First-principles data

Ni2Pd6Au3 [P-1] / r2SCAN / Ni 3d PDOS at E<sub>F</sub> (states/eV/Ni atom): 0.92 / Pd 4d PDOS at E<sub>F</sub> (states/eV/Pd atom): 0.53 / Au 5d PDOS at E<sub>F</sub> (states/eV/Au atom): 0.15
ordered Mg<sub>1.5</sub>Zn<sub>0.5</sub>Pd [No. 123] / r2SCAN / formation energy from the elements: -0.5 eV per atom
Ca<sub>3</sub>Ga<sub>3</sub>N<sub>5</sub> [No. 2] / r2SCAN / energy separation ΔE to the next valence band: 0.15 eV
Nb<sub>6</sub>VAl [No. 65] / r2SCAN / unscreened intraband plasma energy: 4.16 eV / minimum principal-axis bare plasma energy ħω_p,min: 3.57 eV / lowest plasmon energy: 20.59 eV / −ε<sub>1</sub>/ε<sub>2</sub> at 633 nm: 0.28 / solar absorptance of an opaque sample: 34 % / visible light transmittance of a 10 nm film: 18 %
NaCu<sub>3</sub>F<sub>6</sub> [No. 65] / r2SCAN+U / CIELAB lightness L*: 30 / a*: -3 / b* (CIELAB color): 7 / chroma in the CIE L*a*b* colour space: 8
La<sub>5</sub>Al<sub>2</sub>Sb [No. 140] / r2SCAN (remark: metallic, and in good metals electrons carry most of the heat) / ratio of bulk modulus to shear modulus: 2.38 / longitudinal wave velocity: 3.53 km/s / transverse speed of sound: 1.83 km/s / average elastic wave velocity v<sub>m</sub>: 2.05 km/s / θ<sub>D</sub>: 193 K / minimum lattice thermal conductivity: 0.40 W m⁻¹ K⁻¹
CuZn<sub>2</sub>AsO<sub>6</sub> [No. 15] / r2SCAN / pressure derivative of the band gap: 1.1 meV/GPa / calculated dE_g/d ln V: -0.18 eV / calculated derivative of the smallest direct gap with respect to ln V: 0.19 eV / inverse volume compressibility: 164 GPa
CoHF3 [P21/c] / r2SCAN+U+rVV10 / max. atomic-sphere spin moment m<sub>s</sub>: 2.64 μ_B / altermagnetic stabilisation energy, min E<sub>other</sub> − min E<sub>AM</sub>: -0.4 meV per magnetic atom
LaCuNb<sub>2</sub>O<sub>7</sub>Cl [No. 123] / r2SCAN+U / first-neighbor distance r(Nb–O): 1.78 Å / first-neighbor distance r(Cu–O): 1.84 Å / first-neighbor distance r(La–O): 2.67 Å / first-neighbor distance r(Cu–Cl): 2.73 Å
C<sub>14</sub>H<sub>28</sub>N<sub>2</sub>O<sub>4</sub> [No. 2] / r2SCAN+rVV10 shifted to the HSE06 gap / n (λ = 589 nm, E at 28° to c): 1.53 / refractive index at 589 nm in a direction 14° from the a axis: 1.64 / refractive index at 589 nm in a direction 35° from the b axis: 1.94
Mn<sub>5</sub>S<sub>6</sub> [No. 12] / r2SCAN / DOS at E<sub>F</sub>: 0.29 per eV per atom
BaCaAsI [No. 160] / r2SCAN+SOC / SOC-induced valence-band spin splitting: 0.00 meV / conduction-band spin splitting: 0.00 meV / spin-splitting coefficient α<sub>CB</sub>: 0.05 eV Å
C<sub>16</sub>H<sub>12</sub>Cu<sub>2</sub>HgI<sub>4</sub>N<sub>2</sub>S [No. 15] / HSE06 / calculated energy band gap: 2.5 eV
HfNbMoIr [No. 216] / r2SCAN / cell volume per atom: 17 Å³/atom
Ba<sub>3</sub>W<sub>2</sub>O<sub>9</sub> [No. 167] / r2SCAN+SOC / SOC-induced valence-band spin splitting: 0.00 meV / VB spin-splitting coefficient α: 0.00 eV Å / conduction-band spin splitting: 0.00 meV / spin-splitting coefficient α<sub>CB</sub>: 0.00 eV Å
LiIrTl<sub>2</sub>H<sub>6</sub> [No. 164] / r2SCAN shifted to the HSE06 gap / calculated offset of the absorption onset above the band gap: 0.75 eV / threshold energy for direct absorption of 10 per micrometer: 3.54 eV / direct absorption coefficient at 589 nm: 0.00 per μm / maximum theoretical PV efficiency for a 0.5-micrometer-thick absorber (direct absorption only): 2.0 %
Ca<sub>2</sub>RhIr<sub>3</sub>Ga<sub>4</sub> [No. 115] / r2SCAN / elastic tensor component C<sub>11</sub>: 172 GPa / elastic tensor component C<sub>12</sub>: 89.9 GPa / elastic tensor component C<sub>13</sub>: 116 GPa / elastic tensor component C<sub>33</sub>: 180 GPa / elastic tensor component C<sub>44</sub>: 32.5 GPa / elastic tensor component C<sub>66</sub>: 39.9 GPa
K4Si23 [Pm-3n] / r2SCAN / DOS at E<sub>F</sub>: 0.37 per eV per atom
SrCaZnAs<sub>2</sub> [No. 36] / r2SCAN+rVV10 / elastic tensor component C<sub>11</sub>: 123 GPa / elastic tensor component C<sub>12</sub>: 39.2 GPa / elastic tensor component C<sub>13</sub>: 29.0 GPa / elastic tensor component C<sub>22</sub>: 93.9 GPa / elastic tensor component C<sub>23</sub>: 34.5 GPa / elastic tensor component C<sub>33</sub>: 59.8 GPa
MgGa<sub>2</sub>Te<sub>4</sub> [No. 111] / r2SCAN+rVV10 / hole effective mass m<sub>h</sub>* in the (001) plane: 0.62 mₑ / m<sub>h</sub>* along c: 1.1 mₑ
MoCrMn [No. 74] / r2SCAN / d<sub>NN</sub>(Cr–Cr): 2.36 Å / first-neighbor distance r(Cr–Mn): 2.39 Å / first-neighbor distance r(Mo–Cr): 2.79 Å
MoRu<sub>2</sub>Zn [No. 123] / r2SCAN / absorptive part ε<sub>2</sub> of the interband dielectric function averaged from 800 to 2500 nm: 33
C<sub>24</sub>H<sub>32</sub>CdN<sub>4</sub>O<sub>14</sub>S<sub>2</sub> [No. 2] / r2SCAN+rVV10 / avg. Bader charge (N): -1.33 e / avg. Bader charge (H): 0.35 e / avg. Bader charge (Cd): 1.40 e / avg. Bader charge (C): 0.19 e / avg. Bader charge (O): -1.33 e / avg. Bader charge (S): 3.38 e
CaSc<sub>2</sub>Rh<sub>3</sub> [No. 123] / r2SCAN / optical absorption per unit volume of a small spherical particle in water between 400 and 700 nm: 27 μm²/μm³ / optical absorption per unit volume of a small spherical particle in water between 700 and 1350 nm: 5.2 μm²/μm³
Ba<sub>3</sub>CaPa<sub>2</sub>N<sub>6</sub> [No. 12] / r2SCAN / electric field gradient V<sub>zz</sub> at Ca: 3.14 ×10²¹ V/m² / calcium electric field gradient (EFG) asymmetry parameter: 0.50 / magnitude of the Ca quadrupole coupling constant: 3.10 MHz / highest Ca NQR frequency: 0.648 MHz
Ba<sub>8</sub>Rh<sub>2</sub>Ir [No. 12] / r2SCAN+rVV10 / saturation magnetization: 0.006 T / spin polarization at the Fermi level: -7 %
NiPdF6 [R-3] / r2SCAN+U / in-plane (ab) electron effective mass: 5.5 mₑ / electron mass parallel to the c-axis: 2.5 mₑ
AgGa<sub>2</sub>O<sub>2</sub>(PO<sub>4</sub>) [No. 15] / r2SCAN / Ag 4d orbital occupancy per atom: 9.9 / silver 4d band centre (filled states only, valence band top at zero): -1.22 eV / Ga 4s orbital occupancy per atom: 0.5 / gallium 4s band centre (filled states only, valence band top at zero): -6.80 eV / Ga 4p orbital occupancy per atom: 0.8 / gallium 4p band centre (filled states only, valence band top at zero): -4.68 eV
Na<sub>2</sub>PuZr<sub>2</sub>Te<sub>6</sub> [No. 12] / r2SCAN+rVV10 / Pu 6d PDOS at E<sub>F</sub> (states/eV/Pu atom): 0.27 / Pu 5f PDOS at E<sub>F</sub> (states/eV/Pu atom): 1.93 / Zr 4d PDOS at E<sub>F</sub> (states/eV/Zr atom): 0.98 / Te 5s PDOS at E<sub>F</sub> (states/eV/Te atom): 0.004 / Te 5p PDOS at E<sub>F</sub> (states/eV/Te atom): 0.062
Co<sub>3</sub>Si<sub>7</sub> [No. 229] / r2SCAN / cell volume per atom: 12 Å³/atom
BiGaTe [Pm] / r2SCAN+rVV10 shifted to the HSE06 gap / zero-frequency electronic refractive index: 3.26 / ε<sub>∞</sub>: 10.6 / index of refraction n for 589 nm light: 4.08 / static electronic birefringence: 0.257 / 589 nm birefringence: 0.349 / threshold energy for direct absorption of 1 per micrometer: 1.63 eV
Ca<sub>4</sub>PtAu [No. 15] / r2SCAN / Pt 5d orbital occupancy per atom: 9.5 / centre of gravity of the occupied Pt 5d states with respect to the Fermi energy: -3.20 eV / Au 5d orbital occupancy per atom: 9.9 / centre of gravity of the occupied Au 5d states with respect to the Fermi energy: -4.82 eV